Calculated properties

| Crystal | Symmetry | Theory | Magnetic moment per atom [Bohr magnetons per atom] |
|---|---|---|---|
| MnRhH₂ | R3̄m, #166 | DFT (r2SCAN) | 0.00 |